Simulation summary

## SrNiSi2 in R-3m, No. 166
HISS results
lowest optical phonon frequency at Γ (imaginary shown as negative): 125.4 cm⁻¹

## HfTi3P4 in Pm-3m, No. 221
PET-OMAD-S (machine-learned potential) results
lowest optical phonon frequency at Γ (imaginary shown as negative): 69.76 cm⁻¹

## BaSrMg4In2Ga2 in Amm2
PET-OMat-S (machine-learned potential) results
lowest optical phonon frequency at Γ (imaginary shown as negative): 59.35 cm⁻¹

## TiV2MoN4 in P3m1, No. 156
PET-OMat-S (machine-learned potential) results
lowest optical phonon frequency at Γ (imaginary shown as negative): 141.4 cm⁻¹

## At2Cl in C2, No. 5
DFT (LDA) results
lowest optical phonon frequency at Γ (imaginary shown as negative): 19.82 cm⁻¹

## MgBeGe2P4 in I-4, -2% biaxial strain in the (110) plane
PET-OMAD-S (machine-learned potential) results
lowest optical phonon frequency at Γ (imaginary shown as negative): 103.0 cm⁻¹

## Al4NP2As in Pm, on the lattice of Ga4NP2As
DFT-r2SCAN results
lowest optical phonon frequency at Γ (imaginary shown as negative): 97.36 cm⁻¹

## NaLa2TaO6 in P21/c, -2.4% biaxial strain in the (010) plane, other dimensions held
DFT-r2SCAN results
lowest optical phonon frequency at Γ (imaginary shown as negative): 69.20 cm⁻¹
mean clamped-ion dielectric constant: 4.261
mean long-wavelength refractive index: 2.064

## TaNi6In in P4/mmm, No. 123
DFT-HSE06 results
lowest optical phonon frequency at Γ (imaginary shown as negative): 112.1 cm⁻¹

## Au2AsPSe8 in P1
PET-MAD-S 1.6+D3(BJ) (machine-learned potential) results
lowest optical phonon frequency at Γ (imaginary shown as negative): 36.23 cm⁻¹

## IrN2 in P21/c, -1.5% uniaxial strain along [100]
B3LYP+SOC results
lowest optical phonon frequency at Γ (imaginary shown as negative): 176.9 cm⁻¹

## K2HfCl2Br4 in C2/m, No. 12
DFT-r2SCAN results
lowest optical phonon frequency at Γ (imaginary shown as negative): -27.90 cm⁻¹
mean clamped-ion dielectric constant: 3.023
mean long-wavelength refractive index: 1.739